Simulation summary

| Crystal | System | Functional | Quadrupole coupling eQVzz/h of ⁶⁷Zn [MHz] | Net spin on the atom (in its Voronoi cell) [electrons] |
|---|---|---|---|---|
| B4 ZnO | (Ag_Zn + Si_Zn) complex, charge +2, spin 1/2, about C1 symmetry, nucleus: Zn with 4 O at 1.96 to 2.02 Å, 2.95 Å from the atom with the most spin | DD-PBE0 on HSE06 geometries | 9.50 | 0.006 |